crystal, case, theory, Si–Si_LG distance (LG: leaving group) [Å], magnitude of the imaginary vibrational frequency [cm^-1], length of the partially formed Si-F bond [Å], "∠(forming bond, bond to LG) [deg]"
first transition state in the aqueous cleavage of the Si-Si bond of SiF3-SiF3 (a cluster model of silicon) by HF, "3 further explicit waters, etchant at 1 mol/L, associative path; at this point: Si-F forms and H transfer", B3LYP-D4/C-PCM, 2.293, 170, 2.333, 70